{"formula": "scission of surface-bound AlH(CH₃)Cl into surface-bound AlHCl and CH₃ on the Al/Ru termination of RuAl(110)", "xc": "rev-vdW-DF2", "remark": "this method puts whole depositions too far uphill", "ΔrE for separately adsorbed species [eV]": -0.14}
{"formula": "F–H bond cleavage in HF* on Al-terminated D0₂₃-ZrAl₃(110)", "xc": "RPBE//rev-vdW-DF2", "remark": "not checked against measurements", "ΔrE for separately adsorbed species [eV]": -1.72}